Formula; Symmetry; System; Method; Computed band gap [eV]
Ti3Mo2Si2C7; R3m; -0.75% biaxial strain in the (0001) plane; HSE12; 0.00